Calculated properties

crystal  space group  method  lowest q = 0 optical phonon frequency ν_opt (minus sign if imaginary) [cm^-1]
PdNi4Ag  F-43m  EAM (force field)  72.61